Simulation summary

Within rev-vdW-DF2+U, CaBi₂TiO₆ (R3, #146) (remark: doubtful) is found to have a hole mass (harmonic mean over directions) of 2.152 m_e.

Within SevenNet-0 (machine-learned potential), SrCrGe (P4/nmm, #129) (remark: not the ground state) is found to have a bulk modulus of 16 GPa.